DD-PBE0 on HSE06 geometries gives Sr on Zr's site next to Ta on Zr's site in monoclinic ZrO2 in P21/c (charge 0, spin 1/2, about C1 symmetry, nucleus: Zr with 7 O at 2.03 to 2.47 Å, 2.04 Å from the atom with the most spin) (remark: this charge is never the stable one; the isotropic part lacks core polarization) a Zr-91 spin-dipolar hyperfine constant A_dip (A∥ = A_iso + 2A_dip) of 0.75 MHz.

r²SCAN on HSE06 geometries predicts that a complex of an Y substitutional on Hf and H in an interstitial position (Y(Hf)–H(i)) in HfO4Zr in Pc, #7 (polar orthorhombic phase, Hf and Zr in alternate (001) planes, charge +1, spin 1/2, about C1 symmetry, nucleus: Zr with 7 O at 2.09 to 2.27 Å, 2.11 Å from the atom with the most spin) (remark: the isotropic part lacks core polarization; in a test radical the isotropic part was over 25% off the all-electron value) has a Zr-91 spin-dipolar hyperfine constant A_dip (A∥ = A_iso + 2A_dip) of 0.30 MHz.